Simulation summary

crystal & method & remark & result \\
\hline
film of In(101) on CuScS$_2$(11-20) & r2SCAN+rVV10 & this method failed a lab check: work of separation & ideal work of separation (W$_{sep}$) 0.727 J m-2 \\
film of BaAg$_5$(0001) on NaBr(100) & r2SCAN+rVV10 & this method failed a lab check: work of separation & ideal work of separation (W$_{sep}$) 0.379 J m-2 \\
Ni(001)–lithium niobate-type LiNbO$_3$(11−20) interface & r2SCAN+rVV10 & this method failed a lab check: a work of adhesion's change between two substrates & separation work 1.71 J m-2; adhesion work (no more than twice the surface energy of the metal) 1.71 J m-2; contact angle 114 ° \\
film of ZrSe$_2$(0001) on RbLaO$_2$(0001) & r2SCAN+rVV10 & - & ideal work of separation (W$_{sep}$) 0.459 J m-2; minimum distance across the interface d$_{min}$ 3.55 Å; interface dipole barrier 3.59 eV \\
Pm-3m MgAg(110) on P21/m Bi2In4S9(001) & r2SCAN+rVV10 & this method failed a lab check: work of separation & ideal work of separation (W$_{sep}$) 1.12 J m-2 \\
film of IrO$_2$(100) on tetragonal GeO$_2$(110), fit 3 & r2SCAN+rVV10 & this method failed a lab check: work of separation & ideal work of separation (W$_{sep}$) 0.517 J m-2 \\
P63mc BeO(10-10) on R-3m RbDyO2(10-11) & r2SCAN+rVV10 & - & ideal work of separation (W$_{sep}$) 0.244 J m-2; minimum distance across the interface d$_{min}$ 2.84 Å; interface dipole barrier 1.32 eV \\
Fm-3m Pt(100) on P4/nmm SmSF(001) & r2SCAN+rVV10 & this method failed a lab check: work of separation & ideal work of separation (W$_{sep}$) 2.23 J m-2 \\
Fm-3m SrF2(111) on I41/amd Mg2NF(001) & r2SCAN+rVV10 & - & ideal work of separation (W$_{sep}$) 0.570 J m-2; minimum distance across the interface d$_{min}$ 1.96 Å; interface dipole barrier -0.378 eV \\
film of GaSb(111)B on Bi$_4$Te$_3$(10-14), fit 2 & r2SCAN+rVV10 & - & ideal work of separation (W$_{sep}$) 0.790 J m-2; minimum distance across the interface d$_{min}$ 2.64 Å; interface dipole barrier 0.262 eV \\
film of BaMoO$_3$(110) on ZnSe(110) & r2SCAN+rVV10 & this method failed a lab check: work of separation & ideal work of separation (W$_{sep}$) 1.07 J m-2 \\
film of SrSnO$_3$(010) on Li$_3$TaO$_4$(001) & r2SCAN+rVV10 & - & ideal work of separation (W$_{sep}$) 2.51 J m-2; minimum distance across the interface d$_{min}$ 2.02 Å; interface dipole barrier -0.131 eV \\
Pa-3 MgTe2(100) on R-3m Bi2Se3(0001) & r2SCAN+rVV10 & - & ideal work of separation (W$_{sep}$) 0.221 J m-2; minimum distance across the interface d$_{min}$ 3.28 Å; interface dipole barrier -0.0551 eV \\
film of PbTe(110) on RuSi(110), fit 2 & r2SCAN+rVV10 & - & ideal work of separation (W$_{sep}$) 1.69 J m-2; minimum distance across the interface d$_{min}$ 2.65 Å; interface dipole barrier -1.25 eV \\
film of LaZn(110) on AlSb(110) & r2SCAN+rVV10 & this method failed a lab check: work of separation & ideal work of separation (W$_{sep}$) 1.48 J m-2 \\
Fm-3m Pt(100) on P4/nmm CuMnAs(001) & r2SCAN+rVV10 & - & ideal work of separation (W$_{sep}$) 4.93 J m-2; minimum distance across the interface d$_{min}$ 2.64 Å; contact potential difference (CPD) 1.21 eV \\
Pnma LaRhO3(001) on P31c Ge3N4(10-10) & r2SCAN+rVV10 & - & ideal work of separation (W$_{sep}$) 1.92 J m-2; minimum distance across the interface d$_{min}$ 1.81 Å; interface dipole barrier -2.09 eV \\
film of TiN(100) on δ-NbN(100), fit 2 & r2SCAN+rVV10 & - & ideal work of separation (W$_{sep}$) 1.26 J m-2; minimum distance across the interface d$_{min}$ 2.41 Å; contact potential difference (CPD) -0.0240 eV \\
Pna21 BeSiN2(100) on Pnma LaGaO3(110) & r2SCAN+rVV10 & - & ideal work of separation (W$_{sep}$) 2.63 J m-2; minimum distance across the interface d$_{min}$ 1.64 Å; interface dipole barrier 2.12 eV \\
Fm-3m Au(111) on P-3m1 Mg3Nb6O11(0001) & r2SCAN+rVV10 & this method failed a lab check: work of separation & ideal work of separation (W$_{sep}$) 1.60 J m-2 \\
film of Sr$_4$As$_2$O(101) on CaAgAs(10-10) & r2SCAN+rVV10 & - & ideal work of separation (W$_{sep}$) 1.11 J m-2; minimum distance across the interface d$_{min}$ 2.18 Å; interface dipole barrier -1.91 eV \\
film of GaS(0001) on BeS(110), fit 2 & r2SCAN+rVV10 & - & ideal work of separation (W$_{sep}$) 0.193 J m-2; minimum distance across the interface d$_{min}$ 3.46 Å; interface dipole barrier -0.000963 eV \\
film of ZnO(10-10) on ZnPtF$_6$(01-12) & r2SCAN+rVV10 & - & ideal work of separation (W$_{sep}$) 0.726 J m-2; minimum distance across the interface d$_{min}$ 1.99 Å; interface dipole barrier -1.98 eV \\
film of TiAl(101) on V$_3$Ge(100) & r2SCAN+rVV10 & - & ideal work of separation (W$_{sep}$) 3.90 J m-2; minimum distance across the interface d$_{min}$ 2.60 Å; contact potential difference (CPD) 0.212 eV \\